Computed values

formula; space group; functional; result
Co4EuCeSi4; P4/mmm; DFT (r2SCAN); "cerium 5d occupation number per atom 2.5; normalized first moment of the occupied Ce 5d projected density of states about E_F -2.98 eV; cerium 4f occupation number per atom 1.0; normalized first moment of the occupied Ce 4f projected density of states about E_F -0.71 eV; europium 5d occupation number per atom 2.1; normalized first moment of the occupied Eu 5d projected density of states about E_F -3.35 eV"
Al7Cu16Yb6; Fm-3m; DFT (r2SCAN); "ytterbium 5d occupation number per atom 2.2; normalized first moment of the occupied Yb 5d projected density of states about E_F -2.79 eV; ytterbium 4f occupation number per atom 13.6; normalized first moment of the occupied Yb 4f projected density of states about E_F -0.66 eV; copper 3d occupation number per atom 9.7; normalized first moment of the occupied Cu 3d projected density of states about E_F -3.32 eV"
Sn3Ni20B6; Fm-3m; DFT (r2SCAN); "boron 2p occupation number per atom 2.8; normalized first moment of the occupied B 2p projected density of states about E_F -4.72 eV"
Sn6Fe6Sc; P6/mmm; DFT (r2SCAN); "scandium 3d occupation number per atom 2.1; normalized first moment of the occupied Sc 3d projected density of states about E_F -2.03 eV; iron 3d occupation number per atom 6.8; normalized first moment of the occupied Fe 3d projected density of states about E_F -2.91 eV; tin 5s occupation number per atom 1.5; normalized first moment of the occupied Sn 5s projected density of states about E_F -8.11 eV"
Ir2Rh3La2B4; Fmmm; DFT (r2SCAN); "iridium 5d occupation number per atom 7.8; normalized first moment of the occupied Ir 5d projected density of states about E_F -3.91 eV; boron 2p occupation number per atom 2.4; normalized first moment of the occupied B 2p projected density of states about E_F -4.46 eV"
Na3PoS2; Ibam; r2SCAN+rVV10; "polonium 6p occupation number per atom 3.9; normalized first moment of the occupied Po 6p projected density of states about E_F -2.24 eV; sulfur 3p occupation number per atom 5.1; normalized first moment of the occupied S 3p projected density of states about E_F -1.50 eV"
MnSb2H4F16; P-1; r2SCAN+U+rVV10; "hydrogen 1s occupation number per atom 0.3; DOS-weighted average of E − E_VBM over occupied H 1s states -7.69 eV; fluorine 2p occupation number per atom 5.6; DOS-weighted average of E − E_VBM over occupied F 2p states -3.90 eV"
Mg2Pt3Al2; R-3m; DFT (r2SCAN); "platinum 5d occupation number per atom 9.2; normalized first moment of the occupied Pt 5d projected density of states about E_F -3.82 eV; aluminum 3p occupation number per atom 2.4; normalized first moment of the occupied Al 3p projected density of states about E_F -4.03 eV"